First-principles data

Calculations on Mo(C6H6)2 adsorbed on a full inhibitor layer of bis(dimethylamino)dimethylsilane (bound by SiMe2(NMe2)2 → SiC4H12N* + C2H6N*; 1.3 per nm²) on W (110), bare (supercell area of 1.48 nm²) with transition-state theory on optB88-vdW//r2SCAN+rVV10 (remark: not checked against measurements; a structure isn't fully relaxed; with estimated vibrations) yield a Arrhenius activation energy of molecular desorption (250 °C) of 0.61 eV, a log10 of the rate constant of molecular desorption in s⁻¹ (150 °C) of 9.2, a log10 of the rate constant of molecular desorption in s⁻¹ (250 °C) of 10.6 and a log10 of the rate constant of molecular desorption in s⁻¹ (350 °C) of 11.5.
Calculations on trichloro(cyclopentadienyl)hafnium adsorbed on a full inhibitor layer of acetic acid (bound by AcOH + OH* → C2H3O2* + H2O; 3.4 per nm²), less one molecule per cell, on a-SiO2 with a surface OH coverage of 4.1 per nm² (supercell area of 1.45 nm²) with transition-state theory on ωB97M-V//r2SCAN+rVV10 (remark: not checked against measurements; one patch of a glass that a learned potential made; the slab has a lower form; with estimated vibrations) yield a Arrhenius activation energy of molecular desorption (250 °C) of 0.98 eV, a log10 of the rate constant of molecular desorption in s⁻¹ (150 °C) of 6.1, a log10 of the rate constant of molecular desorption in s⁻¹ (250 °C) of 8.3 and a log10 of the rate constant of molecular desorption in s⁻¹ (350 °C) of 9.8.
Calculations on bis(2,4-dimethylpentadienyl)ruthenium adsorbed on a full inhibitor layer of aniline (bound by aniline → C6H6N* + ½ H2; 1.9 per nm²) on Ru (0001), bare (supercell area of 1.57 nm²) with transition-state theory on rev-vdW-DF2//r2SCAN+rVV10 (remark: not checked against measurements; with estimated vibrations) yield a Arrhenius activation energy of molecular desorption (250 °C) of 0.80 eV, a log10 of the rate constant of molecular desorption in s⁻¹ (150 °C) of 9.4, a log10 of the rate constant of molecular desorption in s⁻¹ (250 °C) of 11.3 and a log10 of the rate constant of molecular desorption in s⁻¹ (350 °C) of 12.5.
Calculations on benzotriazole adsorbed on a-Al2O3 with a surface OH coverage of 7.2 per nm² (supercell area of 1.11 nm²) with transition-state theory on ωB97M-V//r2SCAN+rVV10 (remark: not checked against measurements; includes a surface proton's move; one patch of a glass that a learned potential made; the slab has a lower form) yield a Arrhenius activation energy of molecular desorption (250 °C) of 1.41 eV, a log10 of the rate constant of molecular desorption in s⁻¹ (150 °C) of 1.6, a log10 of the rate constant of molecular desorption in s⁻¹ (250 °C) of 4.8, a log10 of the rate constant of molecular desorption in s⁻¹ (350 °C) of 7.0 and a log10 of the rate constant of molecular desorption in s⁻¹ (450 °C) of 8.6.